transition-state theory on HSE06-D3(BJ)//r2SCAN+rVV10 predicts that the reaction C6H15Si* + H2O → C6H16OSi + H* at a full inhibitor layer of butyl(dimethylamino)dimethylsilane (bound by SiMe2(nBu)(NMe2) + H* → SiC6H15* + C2H7N; 2.1 per nm²) on amorphous SiO2 with 4.1 OH per nm² (1.45 nm² cell, gas at 10 Pa) (remark: r2SCAN+rVV10 missed its lab check on layers' densities and losses; a higher saddle may lie on the way; one patch of a glass that a learned potential made; the slab has a lower form) has a log10 of the net rate per site in s⁻¹, ignoring competing reactions (150 °C) of -13.3, a log10 of the net rate per site in s⁻¹, ignoring competing reactions (250 °C) of -10.7, a log10 of the net rate per site in s⁻¹, ignoring competing reactions (350 °C) of -9.0 and a log10 of the net rate per site in s⁻¹, ignoring competing reactions (450 °C) of -7.7.

transition-state theory on rev-vdW-DF2//r2SCAN+rVV10 gives the reaction [C6H12BO2]* + Ru(EtCp)2 → EtCp* + [C6H12BO2]Ru(EtCp)* (Ru(EtCp)2 = bis(ethylcyclopentadienyl)ruthenium) at a full inhibitor layer of pinacolborane (bound by HBpin → BC6H12O2* + ½ H2; 2.5 per nm²) on pristine Ru(0001) (surface cell area 1.57 nm², p = 10 Pa) (remark: not checked against measurements; from a constrained structure, not a true saddle; the final products' energy is unknown; with estimated vibrations) a log10 of the net rate per site in s⁻¹, ignoring competing reactions (150 °C) of -69.3, a log10 of the net rate per site in s⁻¹, ignoring competing reactions (250 °C) of -56.4 and a log10 of the net rate per site in s⁻¹, ignoring competing reactions (350 °C) of -47.5.

transition-state theory on r2SCAN+rVV10 predicts that the reaction Mo(cht)(CO)3 → Mo(cht)(CO)2* + CO* (Mo(cht)(CO)3 = tricarbonyl(cycloheptatriene)molybdenum) at a full inhibitor layer of butanethiol (bound by BuSH → C4H9S* + ½ H2; 6.1 per nm²) on bare W(110) (1.48 nm² cell, gas at 10 Pa) (remark: not checked against measurements; from a constrained structure, not a true saddle; its electronic state is in doubt; the inhibitors move aside, over an unknown barrier; with estimated vibrations) has a log10 of the prefactor of the reaction from the adsorbed state in s⁻¹ (250 °C) of 9.7 and a log10 of the rate constant of the reaction from the adsorbed state in s⁻¹ (250 °C) of -65.3.

r2SCAN+rVV10 predicts that tetrakis(ethylmethylamido)hafnium adsorbed on a full inhibitor layer of acetic acid (bound by AcOH + OH* → C2H3O2* + H2O; 6.7 per nm²) on amorphous HfO2 with 6.7 OH per 100 Å² of surface (1.19 nm² supercell) (remark: one patch of a glass that a learned potential made) has a shortest distance from the molecule's H to an inhibitor's C of 2.52 Å, a height of the precursor's Hf above the undisturbed layer's top heavy atom of 2.5 Å and a net Bader charge of the adsorbed molecule of 0.02 e.